{"compound": "YAl₂InN₄", "space_group": "Cmmm", "method": "GGA-PBE", "calculated Eg^dir [eV]": 1.235}
{"compound": "NbRu₂Co₃", "space_group": "P3m1", "method": "MACE-MPA-0 (machine-learned potential)", "remark": "without LO-TO splitting", "highest Γ-point phonon frequency [cm-1]": 253}
{"compound": "Ga3AlP3As", "space_group": "Cm", "system": "+3% biaxial strain in the (010) plane, other dimensions held", "method": "HSE06@PBE", "calculated Eg^dir [eV]": 1.863}
{"compound": "SrAl₂TiO₆", "space_group": "P4/mmm", "method": "LAK", "calculated band gap [eV]": 0.59}
{"compound": "MgSn₅O₆", "space_group": "P4mm", "system": "(001)-plane biaxial strain: +2.4%", "method": "revPBE+D3", "me* [m_e]": 0.34}
{"compound": "ordered Sn₀.₂₅Ge₀.₁₂₅Si₀.₆₂₅", "space_group": "Cm", "method": "GGA-PBEsol", "volume per atom [Å^3/atom]": 23.5}
{"compound": "B2 MnRh", "method": "MACE-MPA-0 (machine-learned potential)", "Hill shear modulus [GPa]": 77.64, "aggregate Young's modulus Y (VRH) [GPa]": 205.3, "elastic stiffness c11 [GPa]": 258.4, "elastic stiffness c12 [GPa]": 158.9, "elastic stiffness c44 [GPa]": 104.7, "polycrystalline Poisson's ratio ν (Hill average)": 0.322}
{"compound": "hexagonal WO3", "space_group": "P6/mmm", "system": "-0.5% uniaxial strain along [11-20]", "method": "GGA-PBE", "calculated Eg^dir [eV]": 1.361, "experiment": "unstrained WO3 (P21/c): smallest direct gap = 3.5 eV (direct optical gap, photoelectrochemical)"}